Calculated properties

## As vacancy near the pseudomorphic In0.5Al0.5As/In0.5Ga0.5As(001) interface, 6.6 Å into the In0.5Ga0.5As from interface 1, at a site bonded to 2 Ga + 2 In
HSE results
remark: one site in one model; a metastable level; this method missed its lab check
trap energy ET − Ev in In0.5Ga0.5As band-edge reference, vertical transition +3 → +2: 0.51 eV
energy gained by relaxing the defect in charge state +2 from the geometry of charge state +3: 0.51 eV
configuration coordinate displacement ΔQ for the +3/+2 transition: 10.0 amu^½ Å

## V_As near the interface of Al2O3 with cation-terminated In0.5Ga0.5As(001), 2.0 Å into the In0.5Ga0.5As from interface 1, the upper cation-terminated (001) face of In0.5Ga0.5As against Al2O3, at a site bonded to 2 Ga + 2 In
HSE results
remark: one site in one model; one charge is only metastable; includes a wider rearrangement of the stack; this method missed its lab check
trap energy ET − Ev in In0.5Ga0.5As band-edge reference, vertical transition +1 → 0: 1.34 eV
energy gained by relaxing the defect in charge state 0 from the geometry of charge state +1: 0.63 eV
trap energy ET − Ev in In0.5Ga0.5As band-edge reference, vertical transition 0 → +1: 0.16 eV
energy gained by relaxing the defect in charge state +1 from the geometry of charge state 0: 0.55 eV
configuration coordinate displacement ΔQ for the +1/0 transition: 8.9 amu^½ Å